Calculated properties

Within r²SCAN+rVV10, SiH3(NMe2) adsorbed on TiN(111), with a full layer of NH in the places of the next N (molecularly adsorbed at 1.08 per nm²) (remark: an idealized termination) is found to have a shortest hydrogen bond donated by surface N-H groups, H···N distance of 2.17 Å.